DFT results

## rhombohedral InGa3Al2P6 in R3
PET-MAD-S 1.6+D3(BJ) (machine-learned potential) results
formation energy: -0.54 eV per atom

## tetragonal ordered Hf0.5Zr0.5GeO4 in I-4
TPSS results
remark: doubtful: it includes the strain energy of another functional's geometry
formation energy: -2.67 eV per atom

## orthorhombic HfMoTiN3 in Imm2
DFT (PBEsol) results
formation energy: -1.44 eV per atom

## Cd4CI4 in I4/mmm
DFT (PBE) results
formation energy: 0.17 eV per atom

## Hf2SiGeO8 in P2/m
DFT-LDA results
remark: doubtful: it includes the strain energy of another functional's geometry
formation energy: -3.07 eV per atom

## Fe3Co4Ni2Ga3 in P-3m1
DFT-LDA results
remark: doubtful: it includes the strain energy of another functional's geometry
formation energy: -0.17 eV per atom

## LuPdGa2 in Cmmm
PET-OMAD-S (machine-learned potential) results
remark: doubtful: it relaxed to a cell whose proportions differ from the given one's by over 8%
formation energy: -0.67 eV per atom

## TiTaAlC in P63mc
optB88-vdW results
remark: doubtful: it includes the strain energy of another functional's geometry
formation energy: -0.74 eV per atom

## rhombohedral Cu2OS in R-3m
DFT (PBE) results
formation energy: -0.22 eV per atom

## trigonal Al3PAs2 in P3m1
DFT (r2SCAN) results
formation energy: -0.66 eV per atom

## orthorhombic InAuO in Pma2
optB88-vdW results
formation energy: -0.38 eV per atom

## rhombohedral Sb2Se2Te in R-3m
DFT-LDA results
remark: doubtful: it includes the strain energy of another functional's geometry
formation energy: -0.17 eV per atom